Calculated properties

## Mn₂FeAs (F4̄3m, cubic)
PBEsol results
density of states within about 0.2 eV of the Fermi level: 0.779 states/eV per atom
mean Fermi velocity: 1.674 10⁵ m/s
spin polarisation near the Fermi level: 96.82 %
shear modulus (Hill average): 89.71 GPa
Young's modulus (Hill average): 238.9 GPa
elastic constant C11: 307.3 GPa